Computed values

Q: What does SevenNet-0 (machine-learned potential) give for Ruddlesden–Popper Li$_2$SrNb$_2$O$_7$ (No. 139)?
A: The formation energy is -2.64 eV atom⁻¹.

Task: estimate the GW (G0W0@PBE) result for ordered Hf$_{0.5}$Zr$_{0.5}$O$_2$ (No. 7) (superlattice with a 1 + 1 repeat).
Answer: theoretical bandgap energy 5.58 eV

Q: What does PBE give for Cd$_2$Zn$_2$Se$_2$TeS (No. 156) (superlattice with a 1 + 1 repeat) (remark: doubtful: it includes the strain energy of another functional's geometry)?
A: The formation energy is -0.61 eV atom⁻¹.

Task: estimate the BLYP+D3 result for a two-dimensional structure of ordered In$_{0.5}$Ga$_{0.5}$S (remark: doubtful: it includes the strain energy of another functional's geometry).
Answer: formation energy -0.66 eV atom⁻¹

Task: estimate the PBE+D3(BJ) result for a two-dimensional structure of ZrSeTe (2L, parallel, top-layer Te over bottom-layer Se).
Answer: interlayer binding energy of the bilayer 0.297 J/m^2

Task: estimate the SevenNet-l3i5 (machine-learned potential) result for Sc$_2$TaNbRu$_4$ (No. 123) (superlattice with a 1 + 1 repeat).
Answer: K$_0$ 196 GPa

Q: What does LDA give for PdCoSi2 (Pmmn) (remark: doubtful: it includes the strain energy of another functional's geometry)?
A: The formation energy is -0.49 eV atom⁻¹.

Q: What does PBE give for Hf$_2$TiCrN$_4$ (No. 164) (superlattice with a 2 + 2 repeat)?
A: The V/N is 10.9 Å3/atom.

Task: estimate the PBE result for Ga$_3$Sb$_2$As (No. 115).
Answer: theoretical bandgap energy 0.00 eV

Task: estimate the PBEsol result for Li$_2$TaNbN$_2$Cl$_2$ (No. 156) (superlattice with a 2 + 2 repeat).
Answer: formation energy -0.95 eV atom⁻¹

Task: estimate the PET-OMat-S (machine-learned potential) result for ordered In$_{0.5}$Ga$_{0.5}$Sb (No. 21).
Answer: formation energy 0.02 eV atom⁻¹

Task: estimate the PBEsol result for LiCuTa2O6 (R-3) (2 + 2 superlattice).
Answer: theoretical bandgap energy 0.97 eV

Q: What does HSE06 give for a two-dimensional structure of InTe (bilayer, 180° twist, Te on top of In)?
A: The conduction band minimum below the vacuum level is 3.82 eV.

Q: What does PBEsol give for TiMo$_2$RuN$_2$ (No. 44)?
A: The electronic DOS in a window of about ±0.4 eV centered on the Fermi energy is 0.572 states/eV per atom.

Task: estimate the rev-vdW-DF2 result for a two-dimensional structure of GeBi$_2$Te$_4$ (two stacked monolayers, same orientation, tellurium above deeper-lying tellurium).
Answer: a-axis length 4.328 Å, average nearest-neighbor distance 3.035 Å, height difference Δz between the highest and lowest atoms 25.31 Å and interlayer separation d (center to center) 14.05 Å

Q: What does PBE+D3(BJ) give for a sheet of GaCBr?
A: The work function Φ is 5.50 eV.